First-principles data

Task: estimate the r2SCAN ΔSCF on r2SCAN+rVV10 geometries result for an O atom (in a molecule with no bond to the surface; bonded to H and C; donating an H bond to O) of intact adsorbed acetylacetone (enol) on amorphous SiO₂ with 4.1 OH groups/nm² (areal coverage of 0.69 per square nanometer) (remark: not checked against measurements; one small patch, and a learned potential made the glass; the surface is metastable, as it has a lower form).
Answer: core-level O 1s binding-energy shift (relative to O bonded to H and C in gaseous Hacac) 0.11 eV, initial-state part of the O 1s shift (relative to O bonded to H and C in gaseous Hacac) 0.92 eV and final-state (screening) part of the O 1s shift (relative to O bonded to H and C in gaseous Hacac) -0.81 eV

Task: estimate the r2SCAN with semicore states result for a-InGaZnO (In:Ga:Zn = 1:1:4) (defect-free) (remark: such values missed their lab check, which had only other elements; a learned potential made the glass).
Answer: average magnitude of the ¹¹⁵In quadrupole coupling constant C_Q (mean of 4 melt-quenched structures) 220 MHz, average absolute indium-115 quadrupole coupling constant C_Q (smallest of 4 quenched samples) 207 MHz, ¹¹⁵In ⟨abs(C_Q)⟩ (max over 4 quenched cells) 233 MHz and scatter (1σ) of the mean size of the quadrupole coupling C_Q of ¹¹⁵In (over 4 quenched samples) 11 MHz

Task: estimate the r2SCAN + Boltzmann transport with a constant mean free path result for Li₂Ga [Cmcm, orthorhombic] (relaxed using the r2SCAN functional, c the shortest axis and b the longest) (remark: not checked against measurements).
Answer: orbital magnetoresistance with the field perpendicular to the current (three-axis average, field × mean free path = 100 T nm) 1.1 %, orbital magnetoresistance with the field perpendicular to the current (three-axis average, field × mean free path = 1000 T nm) 22 %, three-axis-averaged longitudinal orbital magnetoresistance at Bλ = 100 T·nm 0.19 % and three-axis-averaged longitudinal orbital magnetoresistance at Bλ = 1000 T·nm 6.7 %

Task: estimate the ωB97M-V/SMD//B3LYP-D4 with 12 explicit outer waters result for the ligand-exchange equilibrium [WO(O₂)₂(H₂O)₂] + H₂O₂ ⇌ [WO(HO₂)(H₂O₂)(O₂)(OH)] + H₂O in water (ligand, in any protonation state: peroxide) (remark: not checked against measurements, and ωB97M-V/SMD's mean absolute error on binding constants is 1.8 log units).
Answer: log K at 25 °C -4.4 and standard reaction free energy ΔG° at 25 °C 25.2 kJ/mol

Task: estimate the TASK result for NiAs-type nickel bismuthide (remark: not checked against measurements).
Answer: areal ballistic conductance for transport normal to the (0001) plane 0.797 ×10¹⁵ S/m², areal ballistic conductance for transport normal to the (10-10) plane 0.863 ×10¹⁵ S/m², areal ballistic conductance for transport normal to the (11-20) plane 0.885 ×10¹⁵ S/m², areal ballistic conductance for transport normal to the (10-11) plane 0.833 ×10¹⁵ S/m² and ballistic conductance per area, mean over all planes 0.833 ×10¹⁵ S/m²

Q: What does ωB97X-D3(BJ) give for gaseous CaS⁻ (doublet, anion of: calcium monosulfide)?
A: The net atomic charge of calcium in the Hirshfeld scheme is -0.06 e, the net atomic charge of sulfur in the Hirshfeld scheme is -0.94 e, the integrated spin density on the Ca atom (Hirshfeld partitioning) is 0.94 and the integrated spin density on the S atom (Hirshfeld partitioning) is 0.06.

Q: What does r2SCAN+rVV10 give for Si-substituted Ru(0001) with 25% Si in the first atomic layer (remark: the slab's magnetism may be an artefact; the added element's arrangement is assumed)?
A: The work function is 4.89 eV.

Q: What does DFT-PBEsol give for the jump of one host Cu atom into a neighboring Cu vacancy in Cu2Al3 [P-3m1] (2.85 Å jump with fractional vector 0.33, 0.67, 0.32) (remark: not checked against measurements; another atom leaves its site on the way; the jump passes through an intermediate minimum)?
A: The forward hop barrier is 2.13 eV.